Simulation summary

Cs3W2Si2N8 in I-42d / r2SCAN meta-GGA / G: 50 GPa / tensile modulus: 134 GPa